Calculated properties

* Nb2IrB2 [Immm]: r2SCAN meta-GGA DOS at E_F with SOC 0.52 per eV per atom, cohesive energy with SOC 7.05 eV atom⁻¹
* ordered Ta0.5Nb2.5C2 [C2/m]: r2SCAN meta-GGA DOS at E_F with SOC 0.29 per eV per atom, cohesive energy with SOC 7.59 eV atom⁻¹
* IrTiO4 [Cmmm]: r2SCAN meta-GGA DOS at E_F with SOC 0.45 per eV per atom, cohesive energy with SOC 5.82 eV atom⁻¹
* Nb4SnSe8 [C2/m]: r²SCAN+rVV10 DOS at E_F with SOC 0.48 per eV per atom
* Pu2AsCl2 [P-3m1]: r²SCAN+rVV10 DOS at E_F with SOC 1.30 per eV per atom
* ordered Ba0.5Sr0.5AuAs [P-3m1]: r²SCAN+rVV10 DOS at E_F with SOC 0.03 per eV per atom
* Zn4Ir [Im-3m]: r2SCAN meta-GGA DOS at E_F with SOC 0.49 per eV per atom, cohesive energy with SOC 2.60 eV atom⁻¹
* Ir3MgCa2Ge4 [P-4m2]: r2SCAN meta-GGA DOS at E_F with SOC 0.51 per eV per atom
* Pu2GdH8 [Immm]: r2SCAN meta-GGA DOS at E_F with SOC 0.41 per eV per atom
* Ni7Hf4Ge6 [Im-3m]: r2SCAN meta-GGA DOS at E_F with SOC 0.74 per eV per atom
* La7GeBi2N2 [I4/mmm]: r²SCAN+rVV10 DOS at E_F with SOC 0.76 per eV per atom
* SnZnLi2 [Fm-3m]: r2SCAN meta-GGA DOS at E_F with SOC 0.25 per eV per atom
* WPt9Al2 [P4/mmm]: r2SCAN meta-GGA DOS at E_F with SOC 0.46 per eV per atom, cohesive energy with SOC 5.63 eV atom⁻¹
* MoVTa [P4/nmm]: r2SCAN meta-GGA DOS at E_F with SOC 1.03 per eV per atom
* Pd6GeSb [P4/mmm]: r2SCAN meta-GGA DOS at E_F with SOC 0.40 per eV per atom
* Ru5TaSc2B2 [P4/mbm]: r2SCAN meta-GGA DOS at E_F with SOC 0.60 per eV per atom, cohesive energy with SOC 6.48 eV atom⁻¹